DFT-r2SCAN predicts that AlBN2 [No. 31] (+3% biaxial strain in the (100) plane) has an a-axis length of 2.794 Å, a b of 5.167 Å, a lattice constant c of 4.653 Å, a theoretical density of 3.253 g/cc, a mean distance to the closest neighbouring atom of 1.676 Å and a d_min(N–first shell) of 1.580 Å.